| Crystal | System | Method | Remark | Result |
|---|---|---|---|---|
| hexagonal lanthanum oxide | Hf-N pair (Hf_La–N_O), in its lowest form at each charge | r2SCAN | the supercell may bias an open shell's anisotropy; not checked against measurements | lowest principal value of the elastic dipole tensor for q = -1, EF = E_VBM (positive = expansive) -5.3 eV; intermediate principal value of the force dipole tensor (elastic dipole, positive for dilation of the crystal) in the -1 charge state, EF at the valence band top -0.9 eV; maximum eigenvalue of the elastic dipole tensor Pij for q = -1 and EF = E_VBM (positive = expansive) 1.9 eV |
| amorphous In-Zn-O with In:Zn = 1:5 | O atom (bonded to 4 Zn; 2.93 Å from the defect) at an O vacancy holding one H (charge +1; as H on metal; the missing O was bonded to 4 Zn; nearest metals Zn at 1.9 Å, Zn at 2.0 Å, Zn at 2.1 Å, Zn at 2.1 Å and Zn at 3.5 Å) | HSE06 on r²SCAN geometries | such values missed their lab check; a learned potential made the glass | C_Q(¹⁷O) 1.25 MHz |